DFT results

Task: estimate the DFT (PBEsol) result for the band of the umbrella of CH3 bonded to Si (3 modes per cell) at the reacting site before the step O-SiMe3* + AlMe2(OiPr) → O-AlMe(OiPr)* + SiMe4 (earlier: SiMe3(NMe2) binds at O-H and loses NMe2 as HNMe2) on OH-terminated α-cristobalite SiO₂(101) with 4.9 single Si-OH groups per nm² (A_cell = 1.6 nm²) (remark: not checked against measurements; rough, from few k-points).
Answer: I_IR per cell (in-plane, x + y) 100 km/mol

Task: estimate the rev-vdW-DF2 result for MeCp-precovered Rh(111) (1.9 ligands/nm²) with adsorbed H₂O₂ (lateral cell area: 1.57 nm²).
Answer: net QTAIM charge on the adsorbate -0.11 e, work function shift upon adsorption 0.16 eV and highest-frequency harmonic mode of the adsorbate 3295 cm-1

Q: What does HSE06 hybrid DFT give for HfO₂:Se in the polar Pca21 orthorhombic phase, 1.56% anion-site substitution (no external stress, supercell composition Hf₃₂O₆₃Se) (remark: not checked against measurements)?
A: The calculated energy band gap (counting any defect levels) is 4.59 eV.

Task: estimate the harmonic transition-state theory on r2SCAN+rVV10//rev-vdW-DF2 result for the splitting of surface-bound SiHCl₃ into adsorbed SiHCl₂ and one chlorine adatom on the silicon-terminated (110) face of Mo₃Si precovered with 5.9 iodine atoms per square nanometer (lateral cell area: 1.35 nm²) (remark: the same calculation in rev-vdW-DF2 missed its lab check on clean surfaces' barriers; the layer rearranges into a higher form than its reference, and a lower one may exist; only an estimate, as no saddle converged).
Answer: log10 of the forward rate constant in s⁻¹ at 200 °C -12.0, log10 of the forward rate constant in s⁻¹ at 300 °C -8.0, log10 of the forward rate constant in s⁻¹ at 400 °C -5.1 and log10(reaction probability per collision from the gas) at 300 °C, site blocking by the layer ignored -21.4